compound  system  functional  remark  number of contacts per unit area between film O and electrode Ta atoms [per nm²]  minimum distance between O in the film and Ta in the electrode [Å]  mean contact distance d(O_film–Ta_electrode) [Å]  number of contacts per unit area between film Zr and electrode Ta atoms [per nm²]  minimum distance between Zr in the film and Ta in the electrode [Å]  mean contact distance d(Zr_film–Ta_electrode) [Å]
ferroelectric o-phase (Pca21) Hf₀.₅Zr₀.₅O₂ (001) layer between two grounded Mo (110) contacts  8 cation planes thick, ordered alloy, bcc Mo strained to fit the film, abrupt single-domain model, polarization counted from cubic fluorite, with Ta in place of the metal of the electrode's first plane at its top interface, polarized toward the top interface, at the interface that the polarization points toward  r²SCAN+rVV10  not checked against measurements; the film reconstructed here  13.9  2.04  2.18  15.1  2.88  3.31